## Nb₂N (No. 162), Ge diffusion via vacancies, replacing niobium, with a niobium-site vacancy as its partner
DFT (r2SCAN) results
remark: not checked against measurements; activation energies built on it missed their lab check
in-plane migration barrier, (001) plane: 3.35 eV
Em (3D), upper bound: 3.36 eV
highest saddle-point energy for solute jumps, relative to the most stable solute–vacancy pair: 0.85 eV

## otherwise H-covered Ge(001)-2×1, reaction Cl* + H* → HCl(g) (recombinative desorption) at facing atoms of two dimer rows (Ge-Cl and Sn-H), 2.56 nm² cell
rev-vdW-DF2//r2SCAN+rVV10 results
remark: r2SCAN+rVV10 missed its lab check on barriers
activation energy Ea: 1.71 eV
reverse barrier from the adsorbed products: 0.03 eV
overall energy barrier including desorption (largest rise from any state to a later one): 1.88 eV